r2SCAN meta-GGA run on SrPt4Si4 (space group I4/m) finished: reflectance at 450 nm = 48 %, reflectance at 550 nm = 41 %, reflectance at 633 nm = 37 %, reflectance at 650 nm = 37 %
r2SCAN+rVV10 run on C₈H₉NO₆ (space group Pc, monoclinic) finished: minimum hydrogen–oxygen bond distance d_min = 0.98 angstrom, minimum hydrogen–nitrogen bond distance d_min = 1.04 angstrom, minimum carbon–hydrogen bond distance d_min = 1.08 angstrom, minimum carbon–oxygen bond distance d_min = 1.22 angstrom
r2SCAN meta-GGA run on SrAu2Ga3 (space group C2/m) finished: gold 5d occupation number per atom = 9.6, centroid of the occupied Au 5d PDOS (EF = 0) = -5.21 eV, gallium 4s occupation number per atom = 1.4, centroid of the occupied Ga 4s PDOS (EF = 0) = -6.11 eV, gallium 4p occupation number per atom = 2.2, centroid of the occupied Ga 4p PDOS (EF = 0) = -3.37 eV
r2SCAN+U+rVV10 run on NaMo6Br13 (space group P-1) finished: calculated energy band gap = 2.71 eV
r2SCAN meta-GGA run on IrNiFeTi (space group Pmmm, orthorhombic) finished: calculated E_gap with SO coupling = 0.00 eV
r2SCAN meta-GGA run on AuAgCaSi₂ (space group I4̄m2, tetragonal) finished: elastic tensor component C11 = 159 GPa, elastic tensor component C12 = 43.2 GPa, elastic tensor component C13 = 72.5 GPa, elastic tensor component C33 = 172 GPa, elastic tensor component C44 = 49.7 GPa, elastic tensor component C66 = 29.7 GPa
r2SCAN+U+rVV10 run on Rb2NaNiBr6 (space group R-3m) finished: heat of formation = -1.29 eV/atom
r2SCAN meta-GGA run on Sn₂Ga₂Ba (space group I4/mmm, tetragonal) finished: plasma frequency = 5.50 eV, RMS Fermi velocity = 9.75 ×10⁵ m/s, resistivity–mean free path product (ρλ) = 16.9 ×10⁻¹⁶ Ω m², minimum plasma frequency = 2.54 eV, ħω_p (max) = 6.49 eV, ρ × λ (best axis) = 12.7 ×10⁻¹⁶ Ω m²